Calculated properties

rhombohedral Na4F (space group R-3m)
functional: the RPA on the rivals' mixture (on r²SCAN's orbitals)
ΔE_RPA relative to the competing phase mixture: 80 meV atom⁻¹

triclinic RhPS (space group P1)
functional: r²SCAN+rVV10
total magnetic moment per atom: 0.00 μB per atom